With DFT-PBEsol, we obtain for LaMg2Te3F (P-6m2, hexagonal) a static relative permittivity of 20.
With DFT-PBEsol, we obtain for t-zirconium(IV) oxide ([110] axis strained uniaxially by +3.6%) a static relative permittivity of 101. As measured, unstrained ZrO2 (tetragonal, P42/nmc) has a static permittivity of 26 (ceramic, 298 K, at 100 kHz).
Calculations on Si2P2O (Cmc21) with DFT-PBE yield a static relative permittivity of 10.
With DFT-PBE, we obtain for ordered Cd0.5Zn0.5S (P3m1, trigonal) (under uniaxial strain of +1.5% in the [1-100] direction, other dimensions fixed) (remark: doubtful) a static relative permittivity of 10.